Simulation summary

When Pb_Ti in TiO2-II (1 of 8 replaced) is calculated with optB86b-vdW (remark: doubtful: it includes the strain energy of another functional's geometry), the substitution energy is 7.16 eV.

We ran GGA-PBEsol on Pd_Ni (site 1 of 4) in SnIn2Ni9 [P4/mmm, tetragonal] (1 of 36 replaced) and found that its substitution energy is -0.18 eV.

We ran LDA on C_Ge in MgGeO3 ilmenite (1 of 8 replaced) (remark: doubtful: it includes the strain energy of another functional's geometry) and found that its substitution energy is 3.78 eV.

When Ge_Al (11-fold site) in epsilon-Al8Fe5 (1 of 16 replaced) is calculated with r²SCAN, the substitution energy is 0.92 eV.

When Si substituting for Tl in Cu2TlInS4 [I-4] (1 in 4) is calculated with LDA (remark: doubtful: it includes the strain energy of another functional's geometry), the substitution energy is -0.16 eV.

We ran vdW-DF2 on Mn substituting for Ti in ZrTiMoCu [F-43m] (1 in 8) (remark: doubtful) and found that its substitution energy is 0.93 eV.

When Cd_Sb in enargite-type Cu3SbS4 (1 of 4 replaced) is calculated with r²SCAN, the substitution energy is -0.48 eV.

When S_F (6-fold site) in ZnK2F4 [I4/mmm, tetragonal] (1 of 20 replaced) is calculated with SevenNet-l3i5 (machine-learned potential), the substitution energy is 5.34 eV.

We ran r2SCAN+rVV10 on Ti_Sc in CuScRa2O4 [P4/mmm, tetragonal] (1 of 4 replaced) and found that its substitution energy is 1.81 eV.

When Ir_Hf in HfCo2Si2 [I4/mmm, tetragonal] (1 of 5 replaced) is calculated with GGA-PBEsol, the substitution energy is 3.45 eV.

When Mg_Pd (site 2 of 3) in vysotskite (PdS) (1 of 16 replaced) is calculated with r2SCAN+rVV10, the substitution energy is -1.49 eV.

When Sr_Ba in BaC2 [C2/c, monoclinic] (1 of 8 replaced) is calculated with TM (remark: doubtful: it includes the strain energy of another functional's geometry), the substitution energy is -0.08 eV.

We ran GGA-PBEsol on Sn_Ti in tistarite (Ti2O3) (1 of 16 replaced) and found that its substitution energy is 5.32 eV.

When Zn substituting for Ca in LiCa3SbO6 [R-3c] (1 in 12) is calculated with HSE (remark: doubtful: it includes the strain energy of another functional's geometry), the substitution energy is 3.90 eV.

We ran HSE on S_P in Rh2SrP2 [I4/mmm, tetragonal] (1 of 10 replaced) (remark: doubtful: it includes the strain energy of another functional's geometry) and found that its substitution energy is -0.03 eV.

When Zr substituting for Y (next to 2 As and 4 Se) in Y4AsSe3 [I4/mmm] (1 in 16) is calculated with TM (remark: doubtful: it includes the strain energy of another functional's geometry), the substitution energy is 1.60 eV.